## CaBiSbO4 [C2/m], 2 + 2 superlattice
PBEsol results
crystallographic density Dx: 6.262 g/cm^3
nearest-neighbor distance averaged over all atoms: 2.146 Å
cell length a: 11.08 Å
unit-cell parameter b: 3.498 Å
lattice parameter c: 12.98 Å
conventional-cell β: 113.5 °